Computed values

an O vacancy near the interface of amorphous Al2O3 on amorphous In3GaZn2O8, 5.2 Å into the amorphous Al2O3 from interface 2, at a site bonded to 3 Al by r2SCAN (remark: one site in one model; one charge is only metastable; the defect moves or rebonds away from this site; a lower structure may be missing; the same calculation in HSE06 missed its lab check) → thermodynamic transition level ε(+2/+1) relative to the valence band maximum of amorphous In3GaZn2O8 4.41 eV, thermodynamic transition level ε(+2/0) relative to the valence band maximum of amorphous In3GaZn2O8 3.25 eV
O vacancy in the vicinity of the a-In3GaZn2O8/a-HfO2 interface, mixed Ga/Zn coordination (3 Ga, 1 Zn), 5.0 Å inside a-In3GaZn2O8 from interface 1 by HISS (remark: one site in one model; one charge is only metastable; the glass itself may hold the carrier; the defect moves or rebonds away from this site; a lower structure may be missing; the same calculation in HSE06 missed its lab check) → thermodynamic transition level ε(+2/0) relative to the valence band maximum of amorphous In3GaZn2O8 3.76 eV